{"formula": "Sn2SSe3", "sg": "C2/m, No. 12", "case": "sheet, 1 layer", "xc": "PBE+D3(BJ)", "average nearest-neighbor distance [angstrom]": 2.657, "height difference Δz between the highest and lowest atoms [angstrom]": 3.371, "cell parameter a [angstrom]": 3.790, "lattice constant b [angstrom]": 13.09}